{"formula": "reaction Ru(chd)* → Ru(cyclo[CH2CHCHCHCHCH])* + H* on Al/Ru-terminated RuAl(110)", "case": "chd: 1,3-cyclohexadiene", "xc": "RPBE//rev-vdW-DF2", "remark": "the barrier may be too low, as DFT didn't follow the whole path", "activation barrier from the adsorbed reactant [eV]": 0.42}